## SrPbMgO2ICl [Cm]
DFT (PBEsol) results
bulk modulus: 29 GPa

## Ag2CdGeSe2S2 [C2]
DFT (PBEsol) results
remark: doubtful: the gap is so narrow that the bands may be crossed or inverted
calculated band gap: 0.1 eV

## HfWGa4 [F-43m]
DFT (PBEsol) results
remark: without LO-TO splitting
highest zone-center phonon frequency: 341 cm⁻¹

## Sr2CdO2Br2 [C2/m]
DFT (PBEsol) results
static dielectric constant: 12

## β-Nb2N [P-31m]
DFT-LDA results
volume: 13 Å³ per atom

## ScHfGe4 [Pm]
r²SCAN+SOC results
density of states within about 0.4 eV of the Fermi level: 0.279 states/eV per atom

## ordered Al0.75In0.25O [Amm2]
HSE06 hybrid DFT results
highest zone-centre vibration of the computed cell: 726.4 cm⁻¹

## YZrIr2Ga [F222]
DFT (PBEsol) results
volume: 19 Å³ per atom

## TiTeSe [Cm]
DFT-LDA results
remark: doubtful: it includes the strain energy of another functional's geometry
formation energy: -0.9 eV per atom

## Ti2Pt [I4/mmm]
HSE06 hybrid DFT results
remark: without LO-TO splitting
highest zone-center phonon frequency: 346 cm⁻¹

## Sc3MnPb2 [P-3m1]
r2SCAN meta-GGA results
remark: doubtful: the cell and its end members may not have kept one structure
energy of mixing from Sc2Pb and Mn2Pb in the P63/mmc structure: -81.29 meV/atom

## CsRbCaI4 [I4mm]
HLE17 results
mean electron effective mass: 0.90 electron masses

## ZnSn [Pm-3m]
vdW-DF3-opt2 results
calculated band gap: 0.0 eV

## Hf2ZnN [R-3m]
HSE06 hybrid DFT results
elastic Debye temperature: 380.1 K

## Mg3GeO [Pm-3m]
SevenNet-0 (machine-learned potential) results
shear modulus (Hill average): 53.21 GPa
Young's modulus (Hill average): 128.8 GPa
elastic constant C11: 156.2 GPa
elastic constant C12: 32.86 GPa
elastic constant C44: 48.22 GPa
Poisson's ratio (Hill average): 0.210

## YCoAl2 [Cmcm]
HSE06 hybrid DFT results
calculated band gap: 0.0 eV